Simulation summary

crystal & space group & system & functional & calculated bandgap energy [eV] \\
\hline
Zr$_{3}$Rh$_{2}$NiGa$_{3}$ & P-62m, hexagonal & (10-10) surface, thickness t = 12.3 Å & GGA-PBEsol & 0.00 \\
Ta$_{4}$GeSi & P4/mcc, tetragonal & (101) surface, thickness t = 5.9 Å & BEEF-vdW & 0.00 \\